r²SCAN + T-matrix predicts that a vacancy on Mg's site in MgO [Fm-3m] (charge -2) (remark: not checked against measurements; the defect's scattering is probably a little low; a charged defect's resonance can depend on the cell's size; the change in the bonds probably reaches beyond the atoms calculated; a lower structure may have been missed; this charge state may not be the stable one) has a lowest resonant phonon-scattering frequency (sharp or broad, from the scattering phase shifts) of 7.5 THz.
PBEsol (partly with r²SCAN force constants) + T-matrix predicts that Sc_Al in aluminium nitride (AlN) (charge state q = 0) (remark: not checked against measurements) has a lowest resonant phonon-scattering frequency (sharp or broad, from the scattering phase shifts) of 5.3 THz.
HSE06 (partly with r²SCAN force constants) + T-matrix gives Y on Si's site in 3C-SiC [F-43m] (charge -1) (remark: not checked against measurements; the defect's scattering is probably a little low; a charged defect's resonance can depend on the cell's size; from a small supercell, whose images affect the defect strongly) a lowest resonant phonon-scattering frequency (sharp or broad, from the scattering phase shifts) of 4.1 THz.
HSE06 (partly with r²SCAN force constants) + T-matrix predicts that Mg_i in gallium monoarsenide (GaAs) (defect charge of +2) (remark: not checked against measurements; the defect's scattering is probably a little low; a charged defect's resonance can depend on the cell's size) has a lowest resonant phonon-scattering frequency (sharp or broad, from the scattering phase shifts) of 3.5 THz.
r²SCAN + T-matrix gives F_N in zincblende boron nitride (+1 charge state with 1 unpaired e⁻) (remark: not checked against measurements; the defect's scattering is probably a little low; a charged defect's resonance can depend on the cell's size; leaves out scattering by the defect's spin or reorientation; rough, as an atom is too loosely held to be harmonic) a lowest resonant phonon-scattering frequency (sharp or broad, from the scattering phase shifts) of 2.4 THz.
PBEsol (partly with r²SCAN force constants) + T-matrix predicts that Hf_C in cubic diamond (carbon) (charge state q = 0) (remark: not checked against measurements; from a small supercell, whose images affect the defect strongly) has a lowest resonant phonon-scattering frequency (sharp or broad, from the scattering phase shifts) of 3.8 THz.
HSE06 (partly with r²SCAN force constants) + T-matrix predicts that Nb_In in IGZO (ZnInGaO4) [#160] (ordered cell, defect charge +2) (remark: not checked against measurements; the defect's scattering is probably a little low; a charged defect's resonance can depend on the cell's size; the change in the bonds probably reaches beyond the atoms calculated; the real, disordered material conducts heat much less well) has a lowest resonant phonon-scattering frequency (sharp or broad, from the scattering phase shifts) of 2.0 THz.
PBEsol (partly with r²SCAN force constants) + T-matrix gives V_P in cubic aluminum monophosphide (defect charge of +3) (remark: not checked against measurements; the defect's scattering is probably a little low; a charged defect's resonance can depend on the cell's size; a lower structure may have been missed; this charge state may not be the stable one) a lowest resonant phonon-scattering frequency (sharp or broad, from the scattering phase shifts) of 3.7 THz.